scheelite-type potassium tetraoxotechnetate(VII)
functional: r2SCAN+rVV10
net moment: 0.00 μB/atom